DFT results

- CuMg$_3$O$_4$ (R$\bar{3}$m): vdW-DF-C09 magnetic moment per atom 0.1 μB per atom
- Ba$_2$La$_2$O$_5$ (P2$_1$/c): r²SCAN unit-cell edge length a 7.290 Å, unit-cell edge length b 7.156 Å, unit-cell edge length c 7.077 Å, density 6.438 g/cm3, average nearest-neighbor distance 2.417 Å, conventional-cell β 117.9 degrees